DFT results

Q: What does LDA give for CdZrCSe(112̄0) [P3m1, trigonal] (film 4.0 angstroms in thickness)?
A: The calculated smallest direct gap is 1.179 eV.

Q: What does PBE give for a neutral In-on-Sb antisite defect in InAlAsSb [Pmm2, orthorhombic] (pure-element reservoirs, 32-atom supercell) (remark: doubtful)?
A: The formation energy is 1.51 eV.

Task: estimate the r2SCAN result for Co₂P(001) [Pnma, orthorhombic] (film 13.1 angstroms in thickness).
Answer: work function 4.90 eV

Q: What does r²SCAN+D3(BJ) give for a two-dimensional structure of HfZrSe₄ [P2/c, monoclinic] (number of layers: 2)?
A: The mean distance to the nearest neighbour is 2.668 Å, the height between the outermost atoms is 9.338 Å and the mean spacing of the layers is 6.211 Å.

Task: estimate the PBEsol result for substitutional Hg on the In site (site 1 of 2) in CuIn₂Te₄ [I4̄, tetragonal] (substituted fraction x = 1/10).
Answer: lattice constant a 6.003 Å, lattice constant c 11.87 Å, mean distance from the doped site to its 4 nearest neighbours 2.801 Å and change in volume per atom -0.560 %

Q: What does r2SCAN give for substitutional Br on the S site (site 2 of 2) in α-NaS (with 8.33% bromine)?
A: The calculated widest gap near the Fermi level is 0.778 eV and the calculated gap between filled and empty levels is 0.000 eV.

Q: What does PBE give for a neutral Ta vacancy in TiSiTaC3 [Imm2] (30-atom cell, from the pure elements)?
A: The formation energy is 3.99 eV.

Q: What does PBEsol give for Cu₂InGaO₄ [P3̄m1, trigonal]?
A: The lattice constant a is 3.128 Å, the lattice constant c is 11.52 Å, the density is 6.389 g/cm³, the mean distance to the nearest neighbour is 1.896 Å and the shortest distance between two atoms is 1.831 Å.

Task: estimate the r2SCAN result for Mg2Cd3HgTe6 [C2].
Answer: hole mass (harmonic mean over directions) 0.274 m_e and energy of mixing from MgHg2Te3 and MgCd2Te3 in the I-4m2 structure 1.280 meV/atom

Q: What does PBEsol give for B19 TiAu(110) [Pmma, orthorhombic] (film 3.6 angstroms in thickness)?
A: The calculated band gap is 0.00 eV.

Q: What does SevenNet-0+D3(BJ) (machine-learned potential) give for Hf substituting for Y (site 1 of 2) in Y2GaAlO6 [R3] (1 in 8)?
A: The substitution energy is 0.14 eV.

Task: estimate the PBEsol result for SnSiO₄(100) [P4̄2₁m, tetragonal] (film 11.3 angstroms in thickness).
Answer: calculated band gap 1.85 eV